Simulation summary

crystal	symmetry	system	measured	method	remark	result
tetragonal ScZrNi₂	No. 123	-	-	r2SCAN meta-GGA	-	density of states within about 0.2 eV of the Fermi level 0.859 states/eV per atom; mean Fermi velocity 4.218 10⁵ m/s; Drude plasma energy (mean over directions) 5.452 eV; Drude plasma energy (in the basal plane) 5.540 eV; Drude plasma energy (along c) 5.271 eV; resistivity times mean free path, ρλ (mean over directions) 7.844 10⁻¹⁶ Ω m²
hexagonal TaIrGe	No. 187	-	-	HSE06 hybrid DFT	-	density of states within about 0.2 eV of the Fermi level 0.162 states/eV per atom
triclinic TlHSiF₆	No. 1	-	-	DFT-LDA	doubtful: it includes the strain energy of another functional's geometry	formation energy -2.65 eV/atom
tetragonal LiNi₂P₂	No. 139	+1.5% biaxial strain in the (001) plane	-	HSE06 hybrid DFT	-	calculated band gap 0.00 eV
orthorhombic La₂PdCuAl₄	No. 38	-	-	DFT (PBEsol)	-	bulk modulus 80 GPa
rhombohedral ordered In₀.₂Ga₀.₈P₀.₂As₀.₈	No. 160	-0.75% biaxial strain in the (0001) plane	-	PET-OMAD-S+D3(BJ) (machine-learned potential)	-	volume 22.3 Å³/atom
tetragonal GdOBr (gadolinium oxybromide)	No. 129	-	-	SevenNet-0 (machine-learned potential)	without LO-TO splitting	highest zone-center phonon 582 cm-1
tetragonal SrMgZnGa₂	No. 119	at 2 GPa	-	r2SCAN meta-GGA	-	density of states within about 0.2 eV of the Fermi level 0.384 states/eV per atom
tetragonal KAcPH	No. 129	-	-	DFT (PBEsol)	-	electron effective mass 0.79 m_e
tetragonal Y₂AgAl₇	No. 115	-	-	rev-vdW-DF2	-	formation energy -0.32 eV/atom
orthorhombic PbSnS₂	No. 26	-	PbSnS2 (Pnma): optical gap 1.05 eV	HISS+SOC	-	calculated band gap 1.11 eV
CdZn2S3	P3m1	at 1.5 GPa	-	GW (G0W0@HSE06)	-	calculated smallest direct gap 3.094 eV
tetragonal ReAlSi	No. 107	-	-	DFT (PBEsol)	-	calculated smallest direct gap 0.985 eV
hexagonal Rh (rhodium)	No. 194	-2% biaxial strain in the (0001) plane	-	PET-OMat-S (machine-learned potential)	-	energy relative to the unstrained cell 18.54 meV/atom; mean in-plane stress, positive in tension -11.13 GPa
trigonal K₂Mg₂Si₂O₇	No. 162	at 3 GPa	-	DFT (PBEsol)	-	volume 11.1 Å³/atom
orthorhombic Mo₄Cu₃Pt	No. 35	-	-	DFT-LDA	-	density of states within about 0.2 eV of the Fermi level 0.688 states/eV per atom